DFT results

tetragonal KIr2As2 in No. 139 | r²SCAN | resistivity at 300 K of a square wire 8 nm wide in r2SCAN: 44.6 μΩ cm
LuHfPbC in P63mc | r²SCAN | resistivity at 300 K of a square wire 8 nm wide in r2SCAN: 23.8 μΩ cm